DFT results

At the HSE06 level, a Mg–F defect pair (Mg$_\text{Si}$–F$_\text{i}$) in 4H-SiC (4H polytype, charge 0, spin 1/2, on the quasi-cubic site of Si, about Cs symmetry, nucleus: Mg with 1 F at 1.79 Å, 4 C at 2.02 to 2.29 Å and 3 Si at 2.56 to 2.64 Å, part of the defect, 2.19 Å from the atom with the most spin) (remark: the isotropic part lacks core polarization) shows an isotropic HFCC of magnesium-25 of 1.69 MHz and an anisotropic ²⁵Mg hyperfine coupling constant b (A∥ = a + 2b) of -2.90 MHz.
At the HSE06-D3(BJ)//r2SCAN+rVV10 level, the reaction AlCl3(CO)* + CO(g) → AlCl3(CO)2* at a top Al atom (originally bonded to 3 O) on bare α-Al2O3(0001) (1.37 nm² cell) (remark: not checked against measurements; a state may be metastable; the last uptake includes an O atom's return to its site) shows a reaction energy for uptake of the ligand of -0.23 eV.
At the optB86b-vdW level, an antiparallel bilayer of CdI2-type ZnCl2 on GaS in AbbA CbA stacking (bottom-up stacking notation, uppercase anions, strained into a commensurate 1×1 cell) (remark: not checked against measurements) shows a calculated band gap of 2.49 eV.
At the r2SCAN+rVV10 level, the reaction Sc* + F* + CH3OH(g) → Sc(OCH3)* + HF(g) at a top Sc atom (originally bonded to 6 F) on ScF$_3$ (100) facet at its site of sixfold coordination (lateral cell area of 1.62 nm²) (remark: not checked against measurements) shows a reaction energy for uptake of the ligand of 0.32 eV.
At the LDA level, AlN (wurtzite), Mg content 16.7% and Si content 16.7% of cation sites (film orientation (0001), biaxial strain +2%, one Al$_{32}$Mg$_8$Si$_8$N$_{48}$ SQS, switching path: uniform, via layered hexagonal) (remark: not checked against measurements) shows a ΔE$_{sw}$ (switching barrier) of 262.8 meV per formula unit, a ΔE between final and initial polarization states, E$_{final}$ − E$_{initial}$, with dopants kept on their original sites of 0.7 meV per formula unit and a c-axis spontaneous polarization, half the polarization change on switching of 125.5 μC/cm².
At the r2SCAN on r2SCAN+rVV10 geometries level, intact adsorbed HfCl4 on NH$_2$-terminated α-cristobalite SiO$_2$(101) (4.9 NH$_2$/nm²) (θ = 0.61 nm⁻²) (remark: one of several forms of this termination; the surface is metastable, as it has a lower form) shows a ΔE$_{vac}$ relative to the adsorbate-free surface of 1.17 eV.
According to PBEsol on HSE06 geometries, a W–vacancy defect pair (W$_\text{Hf}$–V$_\text{Hf}$) in ordered Hf$_{0.5}$Zr$_{0.5}$O$_2$ in Pc, #7 (polar orthorhombic phase, alternating Hf/Zr (001) layers, charge state -3, S = 1/2, approximately C1 symmetry) has a total spin population on the Hf atoms of 0.01 electrons, a total spin population on the O atoms of 0.26 electrons, a total spin population on the W atoms of 0.66 electrons and a total spin population on the Zr atoms of 0.08 electrons.
At the TASK level, an interfacial O-vacancy–NH complex at the HfO$_2$/Si(001) heterojunction (d = 0.3 Å from interface 1 (upper Si(001)/a-HfO$_2$ interface) into amorphous HfO$_2$) (remark: one site in one model; the passivant doesn't stay bonded at the defect; includes a wider rearrangement of the stack; its depth differs with its charge; the same calculation in HSE06 missed its lab check) shows an E(+2/0) − E$_V$, with E$_V$ of Si of 0.56 eV.
At the HSE06 level, a Ga vacancy near the interface of SiO2 on the polar faces of Al0.25Ga0.75N (1.2 Å into the Al0.25Ga0.75N from interface 2, the N face, (000-1), of Al0.25Ga0.75N against SiO2, at a site bonded to 4 N) (remark: one site in one model; the defect moves or rebonds away from this site; includes a wider rearrangement of the stack; not converged with the cell's size; this method missed its lab check; includes rebonding) shows a vertical charge transition level above the Al$_{0.25}$Ga$_{0.75}$N VBM (charge +4 → +3) of 0.89 eV, an E$_{rel}$ (q: +4 → +3, after the vertical transition) of 0.65 eV and a ΔQ (+4/+3) of 6.8 amu^½ Å.
At the PBEsol level, the band of the Si-O stretch of O bonded to Si and three Ti (mixed with the symmetric Ti-O stretch of O bonded to Si and three Ti; one mode per cell) at the reacting site after the step O-H* + SiMe3(NMe2) → O-SiMe3* + HNMe2 on TiN(111):O (full layer at next-N sites) with H on 1 in 3 O (lateral cell size 0.9 nm²) (remark: not checked against measurements; an idealized termination; the product may have lower forms) shows an infrared band strength per cell for out-of-plane polarisation of 84 km/mol.
According to RPBE//rev-vdW-DF2, the reaction Ir(CH2CHCH2)3* → Ir(CH2CHCH2)2(CH2CCH2)* + H* on Ir(111) precovered with 1.9 CH2CHCH2 per nm² (1.61 nm² cell) (remark: it binds differently on the clean surface) has a transition-state destabilization relative to the clean surface, both energies referenced to the gas (positive = less stable) of 1.23 eV.
At the HSE06 level, interstitial O in amorphous In-Ga-Zn-O with an In:Ga:Zn atomic ratio of 1:2:1 (at a site where it rests at charge 0 as a peroxide ion, with O bonded to In at 2.11 Å, In at 2.21 Å, and O bonded to Zn at 2.03 Å, Zn at 2.21 Å, In at 2.25 Å) (remark: a learned potential made the glass; not checked against measurements, and a related check on crystals missed; one site in one model) shows a trap level E$_t$ − E$_v$ (0/−2) of 2.00 eV.
According to DD-r2SCAN, a Bi–Te defect pair (Bi$_\text{Si}$–Te$_\text{Si}$) in Si (net spin moment: 0 μB for charge +3, 1 μB for charge +2) (remark: one charge is never the lowest (negative U); the pair isn't bound at some charges; other motions may carry the capture; such barriers missed their lab check, and real ones can be far lower) has a nonradiative electron capture barrier in the Marcus approximation, charge state +3 before capture of 1.19 eV.
At the rev-vdW-DF2//r2SCAN+rVV10 level, the etch step *Ru + *OH + HF(g) → *Ru-F + H2O(g) (HF turning OH into H2O; once the site has reacted with 1 HF) on RuO$_2$ (110) surface, no adsorbates (lateral cell area of 1.18 nm²) (remark: not checked against measurements; a better way to the gas may need less; its electronic state is in doubt; r2SCAN+rVV10's magnetism here may be an artefact) shows a desorption energy (E$_{des}$) of the gas-phase product of 2.21 eV.
At the ωB97M-V/C-PCM//B3LYP-D4 level, the aqueous cleavage of the Si-N bond of SiF3-N(SiH3)2 (a cluster model of silicon nitride) by OH⁻ (6 further explicit waters, etchant at 1 mol/L, associative path) (remark: this method missed its lab check; ωB97M-V's Si-N barriers are far below those from measured etch rates) shows a largest free energy barrier at 25 °C measured from the reactants or any preceding minimum of 85.8 kJ/mol and a common logarithm of the transition-state theory (TST) rate per bond per second in 1 molar etchant at 25 °C of -2.2.
At the r2SCAN+rVV10 level, a (111)-oriented BaTiO$_3$/CaTiO$_3$ perovskite superlattice (1 and 1 cation planes in turn, stress-free, space group R3) (remark: not checked against measurements) shows an effective coordination number (ECoN) of Ca of 7.7, a maximum deviation of calcium from its ideal crystallographic position of 0.32 Å, an avg. bond distance for Ti of 1.947 Å, a shortest bond distance involving titanium of 1.876 Å, an effective coordination number (ECoN) of Ti of 5.4 and a maximum deviation of titanium from its ideal crystallographic position of 0.19 Å.
According to rev-vdW-DF2, PH$_2$* → PH* + H* on Cu(111) has a P-H separation at the saddle point for the dissociating bond of 2.00 Å, a rigid-slab imaginary frequency at the first-order saddle point, given as a positive number of 730 cm⁻¹, a Q$_{ads}$^TS (Bader, net) of -0.30 e and a ZPE correction to E$_a$,fwd of -0.12 eV.
According to HISS, Ni on Y's site in cubic Y2O3 in Ia-3 (on the Y site with 6 O neighbours at a mean 2.28 Å, net spin 2 μB at charge -1 and 1 μB at charge -2, in a metastable form at charge -1) (remark: such values missed their lab check) has an E$_{rel}$ (q = -1, from the q = -2 geometry) of 1.62 eV and an E$_{rel}$ (q = -2, from the q = -1 geometry) of 1.72 eV.
According to transition-state theory with Eckart tunneling on ωB97M-V//ωB97X-D3(BJ), the gas-phase abstraction Co(Me-amd)2 + H → Co(CH3NC(CH2)NCH3)(Me-amd) + H2 (Me-amd: N,N'-dimethylacetamidinate) (remark: not checked against measurements) has a log10 k at 100 °C (high-pressure limit, k in cm³ molecule⁻¹ s⁻¹) of -15.3, a log10 k at 200 °C (high-pressure limit, k in cm³ molecule⁻¹ s⁻¹) of -14.4, a log10 k at 300 °C (high-pressure limit, k in cm³ molecule⁻¹ s⁻¹) of -13.8 and a log10 k at 400 °C (high-pressure limit, k in cm³ molecule⁻¹ s⁻¹) of -13.2.
According to PBEsol, the band of the Si-Si stretch of SiH3 bonded to Si (mixed with the motion of the slab's own bonds; one mode per cell) at the reacting site after the step Si2H6(g) → Si2H5* + H* (at the two atoms of one dimer (bare Si and bare Si)) on clean Si$_{0.25}$Ge$_{0.75}$(001)-(2×1) surface (lateral cell size 2.5 nm²) (remark: not checked against measurements; the product may have lower forms; rough, from few k-points) has an IR intensity per cell summed over both in-plane directions of 18 km/mol.
According to RPBE on rescaled r2SCAN geometries, P interstitial migration in TiSi$_2$ in Cmcm, #63 (resting state: P_Si + kicked-out Si) (remark: not checked against measurements; the lowest interstitial has a host atom off its site, which may take a high barrier to reach; in the undisturbed crystal it would dissolve less, bind to vacancies more strongly and perhaps move faster; a lower path may have been missed; reaching this path from the most stable site may cost more) has an activation energy for migration along [001] neglecting zero-point energy of 0.75 eV and an E$_m$ along [001] (incl. r2SCAN ZPE) of 0.74 eV.
According to optB86b-vdW on r2SCAN geometries, the neutral Al vacancy (V$_\text{Al}$) in Al$_2$Au in Fm$\bar{3}$m, #225 (element-rich limits at μ$_i$ = μ$_i$(pure element) or where a vacancy formation energy reaches zero, other compounds neglected) (remark: not checked against measurements) has a formation energy under Au-rich conditions of 1.08 eV and a formation energy under Al-rich conditions of 1.74 eV.
According to TASK, an O vacancy with extra NH, near the a-HfO$_2$/a-In$_2$O$_3$ interface (in the amorphous In$_2$O$_3$, 0.6 Å away from interface 1) (remark: one site in one model; the glass itself may hold the carrier; the passivant doesn't stay bonded at the defect; the defect moves or rebonds away from this site; includes a wider rearrangement of the stack; the same calculation in HSE06 missed its lab check) has a (+6/+5) charge transition level above the VBM of amorphous In$_2$O$_3$ of 0.64 eV and a (+5/+2) charge transition level above the VBM of amorphous In$_2$O$_3$ of 0.63 eV.
According to r2SCAN + one-dimensional multiphonon theory with HSE06 coupling, Sn on Hf's site next to Ta on Hf's site in monoclinic HfO2 in P21/c (net spin 1 μB at charge 0 and 0 μB at charge -1) (remark: one charge is never the lowest (negative U); from an extrapolated curve; near or past the s-wave limit, so it only shows fast capture; such values missed their lab check badly, and real capture can be far faster) has a direct non-radiative multiphonon capture cross-section for electrons at 300 K, defect initially in charge state 0 of 4.2e-14 cm².
At the HSE06 level, Li incorporated on the Al sublattice (Li$_\text{Al}$) in AlN (net spin moment: 2 μB for charge 0, 1 μB for charge -1) shows an acceptor ionization energy (0/−1) of 1.09 eV and a trap depth E$_c$ − E$_t$ (0/−1) of 4.50 eV.
According to HSE06 on r2SCAN+rVV10 geometries, antipolar orthorhombic (Pbca) Hf$_{0.5}$Zr$_{0.5}$O$_2$ doped with 12.5 cat.% Al, charge-compensated by oxygen vacancies on 3.12% of the O sites (polar-phase (001) in-plane lattice, ε$_∥$ = 0%, this phase in its lowest-energy epitaxial orientation, single quasirandom Hf$_{14}$Zr$_{14}$Al$_4$O$_{62}$ supercell) (remark: not checked against measurements) has a calculated band gap (counting any defect levels) of 5.33 eV.
At the optB88-vdW//rev-vdW-DF2 level, the reaction SiCl2F* → SiClF* + Cl* on Si-terminated HfSi(210) (axes b < c < a) (remark: the same calculation in rev-vdW-DF2 missed its lab check) shows a barrier height from the adsorbed reactant to the transition state of 0.09 eV.
According to rev-vdW-DF2, the band of the umbrella of CH3 bonded to N (one mode per cell) at the reacting site after the step NMe2* → NMe* + CH3* (earlier: NMe2 is adsorbed alone) on bare Ru(0001) (1.0 nm² cell) (remark: not checked against measurements; the product may have lower forms) has an infrared band strength per cell for out-of-plane polarisation of 2.7 km/mol.
According to r2SCAN, an In atom (bonded to 6 O; 3.50 Å from the defect) at an O vacancy holding one H (charge -1; as H on metal; the missing O was bonded to 2 In and 2 Zn; nearest metals Zn at 1.5 Å, In at 1.7 Å, Zn at 2.1 Å, In at 2.5 Å and In at 3.5 Å) in amorphous oxide with a metal composition of In:Ga:Zn = 2:1:3 (remark: such values missed their lab check, which had only other elements; a learned potential made the glass; it may ionize in a larger cell; metals trap two of the electrons, and in HSE06 such forms are almost never as stable as charge +1) has a QCC C_Q for In-115 of 106 MHz and an EFG asymmetry parameter η of 0.58.
According to DD-r2SCAN, a N–Na defect pair (N$_\text{O}$–Na$_\text{Mg}$) in MgO (ground-state configuration in each charge state) (remark: not checked against measurements) has a trap level E$_t$ − E$_v$ (+3/0) of 1.58 eV, a shift per unit pressure of the (+3/0) defect level measured from the valence band edge, E$_T$ − E$_V$ of -33 meV/GPa and a linear pressure coefficient of E$_{CBM}$ − ε(+3/0) of 98 meV/GPa.
At the HSE06 on r2SCAN geometries level, an In atom (neighbours O at 2.02, 2.05, 2.10 and 2.13 Å; H at 2.25 Å; nearest metal Zn at 2.97 Å; 2.25 Å from the defect) at an O vacancy with one H 2.5 Å away (charge 0; as H on metal; the missing O was bonded to 3 In and 1 Zn; the metals nearest to the vacant site are In at 2.0 Å, In at 2.4 Å, In at 2.5 Å, In at 2.5 Å and Zn at 3.7 Å) in non-crystalline In-Zn oxide of metal composition In:Zn = 5:1 (remark: not checked against measurements; a learned potential made the glass; it may ionize in a larger cell; this method's Ga and In couplings were 30 to 70% too small in two measured radicals; the isotropic part lacks core polarization; this form is never the stable one in HSE06) shows a ¹¹⁵In hyperfine tensor average (A$_{xx}$ + A$_{yy}$ + A$_{zz}$)/3 of 66.0 MHz, a ¹¹⁵In hyperfine coupling tensor principal component (smallest in magnitude) of 59.8 MHz, a ¹¹⁵In A-tensor principal value (middle by absolute value) of 59.8 MHz and a largest-magnitude eigenvalue of the In-115 hyperfine matrix of 78.3 MHz.
According to r2SCAN, an O atom (bonded to 4 Zn; 3.06 Å from the defect) at interstitial H (charge +1; as a hydroxyl; nearest metals Ga at 2.4 Å, Zn at 2.5 Å, Zn at 2.5 Å, Zn at 2.7 Å and Zn at 2.7 Å) in non-crystalline Ga-Zn oxide of metal composition Ga:Zn = 1:2 (remark: such values missed their lab check; a learned potential made the glass; includes a lasting rearrangement of the glass) has a ¹⁷O quadrupole coupling constant (C_Q) of -1.62 MHz and an EFG asymmetry parameter η of 0.76.